{"formula": "ordered Mg0.125Zn0.875Se", "sg": "F-43m", "xc": "the Wannier-Mott model (on r2SCAN's masses and permittivity)", "remark": "by the Wannier-Mott model", "calculated binding energy of the exciton that the optical gap counts [eV]": 0.03}
{"formula": "MgAl2GeN4", "sg": "Pmn2_1", "xc": "the Wannier-Mott model (on r2SCAN's masses and permittivity)", "remark": "by the Wannier-Mott model", "calculated binding energy of the exciton that the optical gap counts [eV]": 0.14}
{"formula": "ordered InTe0.75S0.25", "sg": "P6_3mc", "xc": "the Wannier-Mott model (on r2SCAN's masses and permittivity)", "remark": "by the Wannier-Mott model", "calculated binding energy of the exciton that the optical gap counts [eV]": 0.02}